Simulation summary

Within rev-vdW-DF2, the reaction CH$_3$CH$_2$CH$_2$* → CH$_3$CHCH$_2$* + H* on Al-terminated D023-ZrAl$_3$(110) (remark: this method missed its lab check) is found to have an activation barrier from the adsorbed reactant of 1.02 eV.
the aqueous AlCl2(H2O)-OAl(OH)2(H2O) + HCl reaction (Al–O cleavage, Al2O3 cluster model) (3 further explicit waters, etchant at 1 mol/L, its parts already together, a path on which the metal first binds the new group) was studied in ωB97M-V/C-PCM//B3LYP-D4 (remark: this method missed its lab check; the metal has fewer neighbors than in many solids, so may react far more easily than its film; the metal may hold too few waters; ωB97M-V's barriers on metals are below measured ones; forms with a further bridge, which can be much lower, were left out), where its Gibbs energy barrier at 25 °C (largest rise from the reactants or any minimum reached first) equals 60.6 kJ/mol and its log10 of the Eyring rate per bond in s⁻¹ (25 °C, 1 mol/L of preassociated etchant) equals 2.2.
Within harmonic transition-state theory on optB88-vdW//rev-vdW-DF2, the reaction Ir(CH2CHCHCH2)(Cp)* → Ir(cyclo[CCHCHCHCH])(CH2CHCHCH2)* + H* on Ir(211) precovered with 7.7 NH per nm² (1.82 nm² cell) (remark: the same calculation in rev-vdW-DF2 missed its lab check on clean surfaces' barriers; any barrier to entering the layer is left out; may be too fast, as any rise to the separated fragments isn't counted) is found to have a log10 of the reaction probability per collision from the gas (300 °C, if the layer doesn't block it) of 0.0.
Within rev-vdW-DF2, TiCl4 adsorbed on Al-terminated γ-TiAl(110) precovered with 8.8 H per nm² (1.37 nm² cell) (remark: this method missed its lab check on clean surfaces) is found to have an adsorption energy (negative if bound) of -2.41 eV and a change in adsorption energy from the clean surface (positive if weaker) of 0.03 eV.
TiO$_2$:Sb (rutile, 4 Sb_Ti and 1 V_Ti in 12 formula units) (lowest arrangement found, stress-free, space group Pmm2, the ideal rutile cell's axes a ≤ b, single domain at 0 K and fixed strain) was studied in PBEsol (remark: the same calculation in r2SCAN+rVV10 missed its lab check; the rutile cell can't hold a distortion that may lower it; a very soft mode makes the permittivity uncertain along one axis; functionals disagree over twofold along one direction; the cell is polar, so this may be a frozen ferroelectric's response; its symmetry isn't settled; undoped rutile TiO2 comes out much too soft), where its lower bound on the mean static permittivity equals 240, its lower bound on the static permittivity along a equals 320, its lower bound on the static permittivity along b equals 320 and its static permittivity along c equals 81.5.
Within r²SCAN+rVV10, the reaction Zr(OH)2* + 2 F* → Zr vacancy + ZrF2(OH)2(g) at a top Zr atom (originally bonded to 6 F) on β-ZrF4(100) (1.54 nm² cell) (remark: not checked against measurements) is found to have a desorption energy of the etch product of 3.96 eV.
As$_\text{O}$ in rhombohedral yttrium oxide fluoride (with the pure elements as reservoirs) was studied in HSE06 (remark: not checked against measurements), where its formation energy with Fermi level in mid gap equals 9.35 eV, its most stable charge with Fermi level in mid gap equals 1 e, its formation energy with Fermi level at valence band top (charge +5) equals -5.56 eV, its formation energy with Fermi level at valence band top (charge +3) equals -0.18 eV, its formation energy with Fermi level at valence band top (charge +1) equals 6.03 eV and its formation energy with Fermi level at valence band top (charge 0) equals 9.36 eV.
An O atom (in a molecule with no bond to the surface; bonded to C; accepting 2 H bonds from O) of intact adsorbed 2,2,6,6-tetramethyl-3,5-heptanedione (enol) on surface-hydroxylated (0001) α-Al$_2$O$_3$ (areal density of bridging OH = 15.3 nm⁻²) (coverage 0.73 per nm²) was studied in r²SCAN+rVV10, where its bond length O-C equals 1.25 Å, its shortest hydrogen-bond length from H to its acceptor (accepted from O) equals 1.62 Å and its height above the adsorbate-free surface's top heavy atom equals 2.5 Å.
rock salt GaN with Li on 8.33% of the cation sites and Hf on 16.7% of the cation sites (stress-free, one quasi-random Ga36Hf8Li4N48 cell) was studied in LDA (remark: the same calculation in r2SCAN+rVV10 missed its lab check), where its energy relative to the wurtzite phase equals 438.4 meV per formula unit.
diffusion of In along the coincidence interface between Cu(111) and Ti-terminated TiN(111) (matched at 4:3 surface cells, rotated by 30°, TiN strained by -2.4% and -2.4%) was studied in RPBE (remark: the same calculation in r2SCAN missed its lab check; an idealized interface; may depend on the cell's width), where its energy of the In interstitial or interstitialcy above the most stable state of In there equals 2.77 eV.
Within r²SCAN+rVV10 with HSE06 band edges, Sn$_\text{Cd}$ in Mg$_3$CdTe$_4$ in P-43m, No. 215 (an ordered alloy) (remark: spin-orbit coupling matters here, and is left out; the host's gap may be too narrow) is found to have a transition level above valence band (+2/+1) of 0.78 eV, a transition level below conduction band (+2/+1) of 1.98 eV, a transition level above valence band (+1/0) of 1.29 eV and a transition level below conduction band (+1/0) of 1.46 eV.
Within HSE06 ΔSCF, a Si atom (bonded to 2 O at 1.74 to 1.96 Å, 2 C at 1.93 to 1.99 Å and 1 Si at 2.38 Å; 1.7 Å from the defect's centre; 0.5 Å into the 4H-SiC from the interface) at a C vacancy (charge 0; 0.8 Å into the 4H-SiC from the interface) in a stack of 4H-SiC(11-20) with an overlayer of SiO$_2$ (remark: atoms' shifts narrowly missed their lab check; one small model of the interface; atoms move off their sites; the frozen core made Si's shifts 12% too large in test molecules) is found to have a core-level Si 2p binding-energy shift (relative to the same atom without the defect) of 0.48 eV.